When B on Ga's site next to P on N's site in wurtzite GaN [P63mc] (charge +1, spin 1/2, about Cs symmetry, nucleus: Ga with 3 N at 1.92 to 1.93 Å and 1 P at 2.26 Å, 2.26 Å from the atom with the most spin) is calculated with r²SCAN on HSE06 geometries (remark: this charge is never the stable one), the e²qQ/h for ⁶⁹Ga is 10.5 MHz and the integrated spin magnetization in the atom's Voronoi volume is 0.006 electrons.